{"formula": "Ba2OP2Sr2", "sg": "I4/mmm", "case": "+1% biaxial strain in the (001) plane", "xc": "DFT-r2SCAN", "strain energy [meV per atom]": 2.061, "average in-plane stress (σxx + σyy)/2 (tensile > 0) [GPa]": 1.135}
{"formula": "Ge8Si3Sn", "sg": "Pmm2", "xc": "DFT-HSE06", "me* [m0]": 0.27}